{"formula": "ScRe3Al8(20-21) surface", "sg": "P6/mmm", "xc": "r²SCAN", "γ_surf [J m⁻²]": 1.29}
{"formula": "Cs8(SH)4(SeH)3F", "sg": "Pm", "case": "(110) surface", "xc": "r2SCAN+rVV10", "γ_surf [J m⁻²]": 0.25}
{"formula": "GdCd7Zn8AsTe7Se8(11-20) surface", "sg": "R3m", "xc": "r2SCAN+rVV10", "γ_surf [J m⁻²]": 0.49}
{"formula": "Zr7C4O2N2(0001) surface", "sg": "P-3m1", "xc": "r²SCAN", "γ_surf [J m⁻²]": 0.03}
{"formula": "Pd5Ge2(310) surface", "sg": "C2/c", "xc": "r²SCAN", "γ_surf [J m⁻²]": 1.27}
{"formula": "Ti2TaSn2C2", "sg": "P-3m1", "case": "(0001) surface", "xc": "r²SCAN", "γ_surf [J m⁻²]": 0.53}
{"formula": "SiSe2(101) surface", "sg": "I-42d", "xc": "r²SCAN", "γ_surf [J m⁻²]": 0.59}
{"formula": "C14 HfAl2(11-22) surface", "sg": "P6_3/mmc", "xc": "GGA-PBEsol", "γ_surf [J m⁻²]": 1.83}
{"formula": "Zr2GeSeS4", "sg": "P3m1", "case": "(0001) surface", "xc": "r²SCAN", "γ_surf [J m⁻²]": 0.03}
{"formula": "Ag8PbMg16CdGa6S32(110) surface", "sg": "P-42m", "xc": "r²SCAN", "remark": "may be polar", "γ_surf [J m⁻²]": 0.57}
{"formula": "RbErZnSe3(011) surface", "sg": "Cmcm", "xc": "r2SCAN+rVV10", "γ_surf [J m⁻²]": 0.53}
{"formula": "Cs2Rh2Cu4P5(001) surface", "sg": "I4/mmm", "xc": "r²SCAN", "γ_surf [J m⁻²]": 0.36}
{"formula": "Hf2Sn(012) surface", "sg": "Pnma", "xc": "r²SCAN", "γ_surf [J m⁻²]": 1.65}
{"formula": "ScInTeO6(10-11) surface", "sg": "P321", "xc": "r²SCAN", "remark": "may be polar", "γ_surf [J m⁻²]": 1.31}
{"formula": "NaSnN(0001) surface", "sg": "P6_3mc", "xc": "r2SCAN+rVV10", "remark": "may be polar", "γ_surf [J m⁻²]": 0.86}
{"formula": "Gd4Au2O9(010) surface", "sg": "Pbcn", "xc": "r²SCAN", "γ_surf [J m⁻²]": 1.18}
{"formula": "Ho2Ge2O7 pyrochlore(211) surface", "xc": "r²SCAN", "γ_surf [J m⁻²]": 2.16}
{"formula": "Ca3Zn2Ta2SiO12(211) surface", "sg": "I4_1/acd", "xc": "r²SCAN", "γ_surf [J m⁻²]": 1.50}
{"formula": "BaAlC", "sg": "R-3m", "case": "(10-17) surface", "xc": "r2SCAN+rVV10", "γ_surf [J m⁻²]": 0.75}
{"formula": "Al2TaSe4(0001) surface", "sg": "P-3m1", "xc": "r2SCAN+rVV10", "remark": "perhaps lowered by a distortion", "γ_surf [J m⁻²]": 0.13}
{"formula": "CuBS2(010) surface", "sg": "Pna2_1", "xc": "r2SCAN+rVV10", "γ_surf [J m⁻²]": 0.54}
{"formula": "SnGe2O6(110) surface", "sg": "P4_2/mnm", "xc": "r²SCAN", "γ_surf [J m⁻²]": 1.13}
{"formula": "Fe3Al13(0001) surface", "sg": "R3c", "case": "NM calculation", "xc": "r²SCAN", "γ_surf [J m⁻²]": 1.53}
{"formula": "YZr2NbSnC3", "sg": "P63mc", "case": "(0001) surface", "xc": "r²SCAN", "γ_surf [J m⁻²]": 1.62}